Simulation summary

[PBEsol+DMFT at 600 K with a fixed double counting, paramagnetic] FeCrScSi₂ (Pbcm): DMFT bandgap Eg in the PM phase = 0.0 eV, mass enhancement m*/m from DFT+DMFT = 1.5, DMFT electronic specific heat coefficient per formula unit = 8.5 mJ/(mol K²), DMFT instantaneous local magnetic moment = 2.12 μB, long-time local moment from DMFT = 0.7 μB
[r²SCAN linear response] Tc₂Os₂Sr₃O₁₂ (R32), transition: Néel: linear-response Curie–Weiss temperature ΘCW = -832 K, spin-wave bandwidth (linear response) = 330 meV, spin-wave velocity (linear response) = 89.6 km s⁻¹
[PBE] Rb2PtI6 (P4/mnc): D_calc = 4.88 g/cm³, signed distance to the hull of all other phases (positive above) = -35 meV/atom, E_coh = 2.45 eV atom⁻¹
[r2SCAN] Lu4BiO4Br (Imma): mean atomic volume = 18 A^3/atom